Calculated properties

When HfPtVS6 in P312 is calculated with r2SCAN+D3(BJ), the spin polarisation near the Fermi level is 89.95 % and the largest spin moment on one atom is 1.246 μB.
When TaNbSi$_{3}$C$_{5}$ in #156 is calculated with r²SCAN, the lattice constant a is 3.186 Å, the lattice constant c is 13.56 Å, the density is 5.823 g/cm³, the mean distance to the nearest neighbour is 1.940 Å, the shortest distance from C to its first shell of neighbours is 1.894 Å and the longest distance from C to its first shell of neighbours is 2.150 Å.
When Ag$_{2}$CdSiSTe$_{3}$ in #8 (Cm site ordering, fraction of unlike pairs = 67%) is calculated with HSE, the lattice constant a is 8.565 Å, the lattice constant b is 8.754 Å, the lattice constant c is 7.475 Å, the density is 5.498 g/cm³ and the mean distance to the nearest neighbour is 2.458 Å.
When Cu$_{2}$ZnCl$_{4}$ in #121 is calculated with MACE-MPA-0 (machine-learned potential), the elastic constant C44 is 13.69 GPa, the Poisson's ratio (Hill average) is 0.247, the longitudinal speed of sound in a polycrystal is 2.876 km/s, the transverse speed of sound in a polycrystal is 1.666 km/s and the elastic Debye temperature is 192.8 K.